{"compound": "rearranged form of amorphous HfO2 with F, then modified (added HF: 1.7 per nm²)", "system": "recoil ejection of HfF5 from the surface, outward-normal kick to the whole HfF₅ group incl. shared ligands, 1 Hf-O and 4 F-Hf bonds to the surface, Hf 1.84 Å below the highest atom, 1.19 nm² cell, 0 K, one trajectory, 10.25 eV recoil, departing fragment = kicked atoms plus ligands that stayed on them, minus any that broke away", "method": "r2SCAN molecular dynamics", "remark": "may be off, as the trajectory didn't conserve energy well; a learned potential made the glass", "restoring force on the departing fragment at 20.8 fs [eV/Å]": 6.07, "restoring force on the departing fragment at 43.3 fs [eV/Å]": 4.66, "restoring force on the departing fragment at 71.8 fs [eV/Å]": 1.02, "restoring force on the departing fragment at 103.3 fs [eV/Å]": 3.35, "restoring force on the departing fragment at 140.8 fs [eV/Å]": -1.39, "restoring force on the departing fragment at 184.3 fs [eV/Å]": 1.52}